Task: estimate the PET-OMat-S (machine-learned potential) result for AgAl₃FeMn (I4/mmm, tetragonal).
Answer: lowest optical phonon at the zone centre (negative if imaginary) 38.65 cm⁻¹

Q: What does r2SCAN meta-GGA give for GaHf₃ (Pm3̄n, cubic)?
A: The theoretical band gap is 0.00 eV.

Task: estimate the GW (G0W0 from r2SCAN) result for BeMg₃S₄ (I4̄2m, tetragonal).
Answer: theoretical smallest direct gap 5.172 eV

Q: What does PET-OMat-S (machine-learned potential) give for Ca4SeTe3 (Cmmm)?
A: The formation energy is -1.73 eV/atom.

Q: What does r2SCAN meta-GGA give for BGe₂Mo₆ (P3̄1m, trigonal)?
A: The volume is 16.6 Å³/atom.

Q: What does OFR2 give for H₂Hf₂Pd (I4/mmm, tetragonal)?
A: The formation energy is -0.56 eV/atom.

Task: estimate the DFT (PBEsol) result for AgPd2Sn (P4mm).
Answer: lowest optical phonon at the zone centre (negative if imaginary) 82.78 cm⁻¹

Task: estimate the r2SCAN meta-GGA result for As₂Ga₃InN₂ (Pm, monoclinic).
Answer: mean distance from As to its 4 nearest neighbours 2.462 Å and mean distance from N to its 4 nearest neighbours 2.071 Å

Task: estimate the CAM-B3LYP+SOC result for Hg₂SSe₃Te₂ (Cm, monoclinic) (-0.75% biaxial strain parallel to (001)).
Answer: theoretical band gap 3.28 eV

Task: estimate the DFT-LDA result for CuNi₂Sb (Fm3̄m, cubic).
Answer: volume 12.5 Å³/atom

Task: estimate the PET-OMAD-S (machine-learned potential) result for AgAu₂ISe₃Te (Cm, monoclinic) (-1.5% strain applied along the [001] axis).
Answer: volume 26.9 Å³/atom

Q: What does MACE-MPA-0 (machine-learned potential) give for Pd₂Sn₃ (P3̄m1, trigonal)?
A: The formation energy is -0.37 eV/atom.